Simulation summary

- AgMnBr3 (No. 12), neutral Br vacancy (V_Br) (site 2 of 2), pure-element reservoirs, 30-atom supercell: HSE (remark: doubtful: it includes the strain energy of another functional's geometry) E_f 3.07 eV
- Zr2Fe2In (No. 127), Hf substituting for Zr (Hf_Zr), 1 out of 12: GGA-PBEsol lattice parameter along the a axis 7.087 Å, lattice parameter c 3.375 Å, ⟨dNN⟩ (dopant site, 6-fold coordination) 2.689 Å, relative change in volume per atom -0.176 %
- W3MoSi8 (No. 123): BEEF-vdW electronic DOS in a window of about ±0.4 eV centered on the Fermi energy 0.127 states/eV per atom
- Ba2SrAu (No. 123): r²SCAN electronic DOS in a window of about ±0.4 eV centered on the Fermi energy 0.991 states/eV per atom